DFT results

With PBEsol ΔSCF on r²SCAN+rVV10 geometries, we obtain for a surface Hf atom (bonded to 7 O; 1.8 Å below the adsorbate-free surface's top heavy atom) beside reacted tBuCOOH (split into C5H9O2 (on Hf) and H (on O)) on OH-terminated m-HfO$_{2}$($\bar{1}$11) (terminal OH: 2.3 nm⁻², bridging OH: 2.3 nm⁻²) (areal coverage of 0.76 per square nanometer) (remark: its lab check passed, but had no case like this; its calibration, in a metal, may not carry over; other products may be lower; less sure for a transition metal in a compound) a Hf 4f7/2 binding energy (referenced to the vacuum level of the adsorbate-free surface, calibrated to one measured line) of 21.13 eV.